DFT results

[PBEsol] ordered Zr₀.₅Ti₀.₅PtSi [Pmn2₁], Ge_Si (next to 4 Pt, 3 Ti and 2 Zr), 1 out of 8: substitution energy E_sub = 0.6 eV
[PET-OMat-S (machine-learned potential)] AlGa₂In₃N₆ [P3m1], Cd_In (site 3 of 3), 1 out of 9: substitution energy E_sub = 1.9 eV
[PET-OMat-S (machine-learned potential)] BGaP₂ [P3m1], Ge_Ga, 1 out of 9: substitution energy E_sub = 0.6 eV
[PBEsol] ordered WGe₀.₂₅Si₁.₇₅ [Amm2], As_Si (site 3 of 5), 1 out of 14 (remark: doubtful: it includes the strain energy of another functional's geometry): substitution energy E_sub = 1.3 eV
[r2SCAN] ordered BaHf₀.₅Zr₀.₅O₃ [P4/mmm], Na_Ba, 1 out of 6: substitution energy E_sub = 5.2 eV
[LDA] ordered In₀.₅Al₁.₅O₃ [R3], Zn_In, 1 out of 4 (remark: doubtful: it includes the strain energy of another functional's geometry): substitution energy E_sub = 1.9 eV
[PET-OMat-S (machine-learned potential)] PtY₂Zn [P4/mmm], Al_Zn, 1 out of 8: substitution energy E_sub = 0.0 eV
[SevenNet-l3i5 (machine-learned potential)] Al₆NbTi [Cmmm], vanadium atom occupying a niobium lattice site, 1 out of 4: substitution energy E_sub = 0.7 eV
[SCAN] AsIn₃P₂ [P3m1], Cd_In (next to 3 As and 1 P), 1 out of 12 (remark: doubtful: it includes the strain energy of another functional's geometry): substitution energy E_sub = 0.9 eV
[SevenNet-0 (machine-learned potential)] 1T-PtSe₂, Bi_Se, 1 out of 18 (remark: doubtful: it includes the strain energy of another functional's geometry): substitution energy E_sub = -0.2 eV
[rSCAN] ordered CdSe₀.₅Te₀.₅ [R3m], Sb_Te, 1 out of 7 (remark: doubtful: it includes the strain energy of another functional's geometry): substitution energy E_sub = 1.7 eV
[optB88-vdW] Ge2BiSbTe5 [R3m], Hf substituting for Bi, 1 in 4 (remark: doubtful: it includes the strain energy of another functional's geometry): substitution energy E_sub = -1.0 eV
[PET-OMAD-S (machine-learned potential)] AuGaIn [F4̄3m], Zn_In, 1 out of 8: substitution energy E_sub = 0.1 eV
[PBE] PtMg2 [Fm-3m], Sn substituting for Mg, 1 in 16 (remark: doubtful): substitution energy E_sub = 0.0 eV
[PBE] In6P5As [P3m1], Ge substituting for P (site 5 of 5), 1 in 15: substitution energy E_sub = 1.4 eV
[MACE-MPA-0 (machine-learned potential)] Al₃As₅Ga₃Sb [P3m1], Sn_Al (site 2 of 3), 1 out of 12: substitution energy E_sub = 0.9 eV